Simulation summary

Within ωB97X-D3(BJ), the transition state for gas-phase ligand exchange between RhF6 and SiCl4 to give RhClF5 and SiCl3F (quartet path, step 1 of 2) is found to have a d(Rh–F) for the bond broken by the reaction of 2.02 Å, a Rh–F Mayer BO (bond cleaved in the reaction) of 0.39, a d(Si–Cl) for the bond broken by the reaction of 3.04 Å, a Si–Cl Mayer BO (bond cleaved in the reaction) of 0.16, a Rh–Cl separation for the bond created by the reaction of 4.14 Å and a Mayer bond order of the Rh–Cl bond formed in the reaction of 0.00.